{"compound": "AlN", "system": "carbon atom occupying a nitrogen lattice site next to a titanium atom occupying an aluminum lattice site, charge -1, spin 1/2, about Cs symmetry, nucleus: Al with 3 N at 1.91 to 1.92 Å and 1 C at 1.92 Å, 3.0 Å from the atom with the most spin", "method": "PBEsol on HSE06 geometries", "remark": "the isotropic part lacks core polarization", "²⁷Al isotropic hyperfine coupling constant [MHz]": -4.70, "²⁷Al dipolar hyperfine coupling b (A∥ = a_iso + 2b) [MHz]": 0.46}
{"compound": "sapphire (Al2O3)", "system": "carbon atom occupying an aluminum lattice site next to a germanium atom occupying an aluminum lattice site, charge -1, spin 1/2, about C3 symmetry, nucleus: Al with 6 O at 1.84 to 1.98 Å, 3.1 Å from the atom with the most spin, mean of 3 alike", "method": "DD-PBE0 on HSE06 geometries", "remark": "this charge is never the stable one; the isotropic part lacks core polarization", "²⁷Al isotropic hyperfine coupling constant [MHz]": 3.83, "²⁷Al dipolar hyperfine coupling b (A∥ = a_iso + 2b) [MHz]": 0.65}